Simulation summary

Within LDA+U, the (001) baddeleyite-type titanium(IV) oxide surface in P2₁/c, #14 (4.9 Å thick film) (remark: doubtful: it includes the strain energy of another functional's geometry) is found to have a specific surface energy of 1.41 J/m^2. Experiment gives TiO2 (rutile, P42/mnm) a mean surface energy of 2.2 J/m² (surface enthalpy).
Within rigid-ion Morse (force field), the (001) magnesium metasilicate surface in C2/m, #12 (22.2 Å thick film) is found to have a specific surface energy of 1.59 J/m^2.
Within PET-OMat-S (machine-learned potential), the (112̄0) CuPt-ordered InGaP₂ surface in R3m, #160 (8.0 Å thick film) is found to have a specific surface energy of 0.59 J/m^2.
Within PBEsol, the (112̄0) wurtzite copper monochloride surface (5.6 Å thick film) is found to have a specific surface energy of 0.00 J/m^2.